Simulation summary

Crystal; Space group; Method; Result
C20H28MgNa2O26; C2/m; r2SCAN+rVV10 shifted to the HSE06 gap; "absorption threshold for vertical transitions at α = 1 μm⁻¹ 3.90 eV; calculated optical absorption onset relative to Eg 0.33 eV; absorption threshold for vertical transitions at α = 10 μm⁻¹ 4.04 eV; coefficient of direct absorption for 589 nm light 0.00 per μm; ideal solar cell efficiency for a 0.5 μm thick absorber with direct absorption only 0.1 %"
Li2In2Te3Se; C2; r2SCAN+rVV10; "band center ε_5p − E_VBM of occupied Te states -1.62 eV; number of electrons in occupied 4p states per Se atom 4.8; band center ε_4p − E_VBM of occupied Se states -2.11 eV"